r2SCAN+rVV10 gives Ba-doped antipolar orthorhombic Pbca ZrO2 with 6.25% Ba on the cation sites and 3.12% charge-compensating O vacancies on the O sites (clamped to the polar phase's (001) plane at -2% biaxial strain, in its own lowest orientation, one quasi-random Zr30Ba2O62 cell) a volume per cation site of 34.30 Å^3 and a mean in-plane stress (tensile positive) of -0.2 GPa.

r2SCAN+rVV10 gives the band of the bend of OH bonded to Si (mixed with the Si-O stretch of OH bonded to Si; motion of the slab's own bonds; the lower in wavenumber of 2 such; one mode per cell) at the reacting site before the step O-SiMe3* + Si2Cl6 → O-Si(SiCl3)Cl2* + SiMe3Cl (earlier: SiMe3(NMe2) binds at O-H and loses NMe2 as HNMe2; SiCl3 = trichlorosilyl) on α-cristobalite SiO2(101) with 4.9 single silanols per nm² (1.6 nm² cell) a fraction of the band's vibrational character from the assigned motion of 39 %.

RPBE-D3//r2SCAN+rVV10 gives HfCp(NMe2)3 adsorbed on bare β-Si3N4(0001) (coverage 0.67 per nm², reacted: split into HfC11H22N3 (on N and Si) and H (on N), 1 C-H bond opened) (remark: not checked against measurements; the surface is metastable, as it has a lower form; other products may be lower) a reactive adsorption energy from the gas (negative if exothermic) of -5.34 eV.

HSE06 on r2SCAN geometries predicts that In2O3 (Ia-3) doped with rhenium to 9.5×10²⁰ cm⁻³ (3.12% of the indium sites) (periodic array of neutral dopants, site beside 6 O, at the undoped r2SCAN lattice, site symmetry -3, no spin-orbit coupling) (remark: not checked against measurements) has a band centre of the minority-spin Re d states in the conduction band above the VBM of 4.98 eV, a minimum energy of the minority-spin Re d band within the conduction band, measured from the valence-band edge of 4.80 eV, an upper edge of the minority-spin Re d resonance in the conduction band relative to the VBM of 5.29 eV, an occupancy f of the Re-d level in the CB (minority spin) of 0.0 % and a Re site projection of the spin-minority Re d-derived conduction-band state of 47 %.

r²SCAN gives GaN (wurtzite), Mg content 12.5% and Sn content 12.5% of cation sites (stress-free, one quasi-random Ga36Mg6Sn6N48 cell, single domain) (remark: the same calculation in r2SCAN+rVV10 missed its lab check) a piezo coefficient d33 of 4.1 pm/V, a piezo coefficient d31 of -1.9 pm/V, a piezo coefficient d15 of -3.6 pm/V and a film piezoelectric modulus d33,f under substrate clamping, along c of 3.00 pm/V.

r²SCAN gives an O atom (bonded to 1 Ga and 3 Zn; 2.49 Å from the defect) at an O vacancy holding one H (charge -1; as H on metal; the missing O was bonded to 2 Ga and 2 Zn; nearest metals Ga at 1.1 Å, Ga at 1.7 Å, Zn at 2.3 Å, Zn at 2.4 Å and Zn at 3.5 Å) in amorphous Ga-Zn mixed oxide with a molar Ga-to-Zn ratio of 1:1 (remark: not checked against measurements; a learned potential made the glass; metals trap two of the electrons; without the cell's charged background, about 0.2 eV higher per unit of positive charge; with the core hole its sign may differ) an O 1s BE shift (initial state only) vs. mean O BE of the defect-free film of 0.11 eV and an initial-state chemical shift of the O 1s XPS binding energy from the same atom's defect-free value of -0.02 eV.

optB88-vdW//rev-vdW-DF2 gives Ir(100): cyclo[C(CH2CH3)CH2CH2CH2CH]* → cyclo[C(CH2CH3)CH2CH2CHCH]* + H* (remark: not checked against measurements) a ΔE_rxn (species adsorbed separately) of -0.42 eV.

harmonic transition-state theory on RPBE//rev-vdW-DF2 gives the reaction Ni(CH2CHCH2)(Cp)* → Ni(cyclo[CCHCHCHCH])(CH2CHCH2)* + H* on Si-terminated NiSi2(111) precovered with 15.6 Ni per nm² (1.15 nm² cell) (remark: may be too fast, as any rise to the separated fragments isn't counted) a log10 of the rate constant of the forward reaction in s⁻¹ at 200 °C of 3.7, a log10 of the rate constant of the forward reaction in s⁻¹ at 300 °C of 5.4, a log10 of the rate constant of the forward reaction in s⁻¹ at 400 °C of 6.6 and a log10 γ at 300 °C, γ = reaction probability per gas-surface collision of -9.6.

HISS gives a near-interface Si vacancy at nitrided SiO2 on the polar faces of 4H-SiC (3.8 Å into the 4H-SiC from interface 2, the C face, (000-1), of 4H-SiC against nitrided SiO2, at a site bonded to 4 C, Fermi level at the VBM of 4H-SiC, against Si) (remark: one site in one model; not checked against measurements) an E_f (q = -1) of 9.87 eV, an E_f (q = -2) of 12.70 eV, an E_f (q = -3) of 15.97 eV and an E_f (q = -4) of 19.89 eV.

HSE06-D3(BJ)//r2SCAN+rVV10 predicts that the etch step (*Ge)SiBr3 + HF(g) + H2O(g) → *GeH + H2O(g) + SiBr3F(g) (HF breaking the last Si-Ge back bond, with H2O as the proton's relay) on Ge(111) surface with each topmost Ge atom bonded to one H atom (1.25 nm² cell) (remark: not checked against measurements) has an E_coads (both molecules before reaction, negative when bound) of -0.77 eV, a ΔE (separated reactants → separated products) of -0.25 eV, a ΔE_rxn from isolated reactants to adsorbed products (before desorption) of -0.85 eV and a ΔE_des for removal of both gas-phase products of 0.60 eV.

GGA-PBEsol predicts that AlN in the flat-layer P6_3/mmc-type hexagonal structure (planarity imposed), with Li on 2.08% and Ti on 4.17% of cation sites (stress-free, one quasi-random Al45Ti2LiN48 cell) (remark: not checked against measurements) has an a lattice parameter of 3.310 Å and a lattice parameter c of 4.150 Å.

rev-vdW-DF2 predicts that the overall reaction Mo(C6H6)2 (g) + 2SiH2I2 (g) → MoSi2 (s) + C6H6 (g) + 3C2H2 (g) + 4HI (g) (remark: this method missed its lab check, putting depositions too far uphill) has an electronic energy of reaction of 6.54 eV, a reaction Gibbs energy at 200 °C with all gaseous species at partial pressures of 1 bar of 2.56 eV, a reaction Gibbs energy at 300 °C with all gaseous species at partial pressures of 1 bar of 1.83 eV and a reaction Gibbs energy at 400 °C with all gaseous species at partial pressures of 1 bar of 1.08 eV.

r²SCAN gives a substitutional vanadium impurity at the silicon site adjacent to antisite carbon on the silicon sublattice in 4H-carborundum (4H polytype, charge -1, C1 symmetry, local vibrational mode: the 5th highest of 5 found about its light atoms, mostly of atoms other than the defect's C, in a phonon gap) (remark: its lab check passed, but had no case like this; the defect has a further local mode, which wasn't calculated) a harmonic frequency of 665 1/cm and a harmonic wavenumber ν̃ with the defect's carbon-12 atom replaced by carbon-13 of 663 1/cm.

GGA-PBEsol gives V migration by the interstitial mechanism in zinc-blende GaP (F-43m) (path: the lowest for long-range travel, charge 0) (remark: not checked against measurements) a migration energy barrier of 0.96 eV, a migration volume (positive if pressure raises the barrier) of 8.9 Å^3, a biaxial strain sensitivity of the activation energy for migration, (001) plane, tension positive of -53 meV/%, a (∂Em/∂ε)_min over orientations, uniaxial stress along [110], tension positive of -41 meV/% and a maximum strain derivative of the migration barrier over orientations, uniaxial stress along [110] (tensile strain positive) of -10 meV/%.

PBEsol on r2SCAN geometries predicts that interstitial La in amorphous CaMgSi2O6 (charge +3, mean over cells) (remark: not checked against measurements; a learned potential made the glass; a lower path may be missing) has an energy barrier to migrate 10 Å from the most stable site of 3.63 eV.

r2SCAN on r2SCAN+rVV10 geometries predicts that the reaction B-O + H2 → B-H + H-O of one molecule with one B-O bond in borosilicate glass with four B to 15 Si (modelled as Si30B8O72) (lowest found in a search over such bonds) (remark: barely checked against measurements; the glass is a bond-switching model; probably about 0.2 eV too low, to judge by coupled cluster on molecules) has a transition-state energy relative to the gas-phase molecule and pristine glass of 1.87 eV.